Computed values

r2SCAN+rVV10 gives a surface N atom (bonded to 2 Si, and to Al of the adsorbate; 1.5 Å below the adsorbate-free surface's top heavy atom) beside the adsorbed product of the step N-H* + AlMe2Cl → N-AlMeCl* + CH4 on β-Si3N4(0001) surface with 6.0 NH2 and 6.0 NH groups per nm² (0.67 nm⁻² coverage) (remark: the product may have lower forms) a bond length N-Si of 1.70 Å and a bond length N-Al (to the adsorbate) of 1.86 Å.